DFT results

* CH3-terminated amorphous SiO2 (4.1 Si-CH3 nm⁻²), C atom (in CO2; bonded to 2 O, and to C of the surface) of reacted CO2 (turned into C2H3O2 (with CH3 from the slab, on Si)), at a coverage of 0.69/nm²: r2SCAN ΔSCF on r2SCAN+rVV10 geometries (remark: not checked against measurements; one small patch, and a learned potential made the glass; other products may be lower) XPS chemical shift of C 1s vs. C bonded to 2 O in CO2(g) -3.61 eV, C 1s initial-state shift vs. C bound to 2 O in CO2(g) -1.39 eV, screening contribution to the C 1s binding energy shift with respect to C bound to 2 O atoms in gaseous CO2 -2.22 eV
* bare Ru(0001) slab, C atom (in CH3; bonded to 3 H, and to 3 Ru of the surface) of reacted Hf(MeCp)2Me(OMe) (split into C13H17HfO (on Ru) and CH3 (on Ru)), at a coverage of 0.63/nm²: RPBE ΔSCF on r2SCAN+rVV10 geometries (remark: not checked against measurements; other products may be lower) core-level C 1s binding-energy shift (relative to C bonded to 3 H and Hf in gaseous Hf(MeCp)2Me(OMe), after adding the adsorbate-free surface's work function) 1.02 eV